Compound & Space group & System & Theory & Remark & Surface energy [J m⁻²] \\
\hline
BeTiB & P-6m2 & (11-20) surface, 4.9 Å film & DFT-LDA & doubtful: it includes the strain energy of another functional's geometry & 3.7 \\
Al$_4$PAs$_2$Sb(11$\bar{2}$0) & R3m, #160 & 4.1 Å thick film & DFT (PBEsol) & - & 0.6 \\
phi-AgIn$_2$(101) & - & 11.2 Å thick film & DFT (PBE) & - & 0.4 \\
NiCu$_3$(11$\bar{2}$0) & R$\bar{3}$m, #166 & 5.0 Å thick film & DFT (PBEsol) & - & 2.1 \\